First-principles data

At the PBEsol level, a substitutional beryllium impurity at the aluminum site (Be_Al) (site 3 of 3) in ordered Ga0.5Al0.5As in P3m1 (1 out of 12) (remark: doubtful: it includes the strain energy of another functional's geometry) shows a substitution energy of 1.00 eV.

According to PBE, a substitutional tin impurity at the indium site (Sn_In) (site 5 of 5) in In5AlP4As2 in Cm (1 out of 15) (remark: doubtful) has a substitution energy of 0.84 eV.

At the r2SCAN+SOC level, a substitutional selenium impurity at the sulfur site (Se_S) in lautite (CuAsS) in Pnma (1 out of 8) (remark: doubtful: it includes the strain energy of another functional's geometry) shows a substitution energy of 0.27 eV.

At the r2SCAN level, Ge substituting for Sn (site 1 of 2) in Sn3N4 in P31c (1 in 12) (remark: doubtful: it includes the strain energy of another functional's geometry) shows a substitution energy of -0.56 eV.

At the rSCAN level, a substitutional rhenium impurity at the molybdenum site (Re_Mo) in 2H-MoS2 in P63/mmc (1 out of 8) (remark: doubtful: it includes the strain energy of another functional's geometry) shows a substitution energy of 2.06 eV.

According to LDA, a substitutional lead impurity at the aluminum site (Pb_Al) (site 2 of 4) in ordered AlSe0.75S0.25 in P3m1 (doped at 1 in 16, biaxially strained by +3% in the (0001) plane) (remark: doubtful: it includes the strain energy of another functional's geometry) has a substitution energy of 1.78 eV.

According to PET-MAD-S 1.6 (machine-learned potential), a substitutional aluminum impurity at the tin site (Al_Sn) in Ag-In-Sn compound Ag6InSn in P4/mmm (1 out of 4) has a substitution energy of -0.10 eV.

According to PET-MAD-S 1.6 (machine-learned potential), a substitutional antimony impurity at the tin site (Sb_Sn) (site 1 of 4) in tin silicide Sn2Si5 in R3m (1 out of 12) has a substitution energy of 0.25 eV.